Calculated properties

crystal & symmetry & case & functional & result & lab value \\
\hline
trigonal WReS2Te2 & P3m1 & - & optB88-vdW & heat of formation -0.30 eV/atom & - \\
hexagonal LaCl3 (lanthanum(III) chloride) & P6_3/m & on the lattice of LaBr3 & HSE & theoretical smallest valence-to-conduction band gap at the same k-point 5.411 eV & LaCl3 (hexagonal, P63/m): band gap = 7.0 eV (single crystal, Ce-doped) \\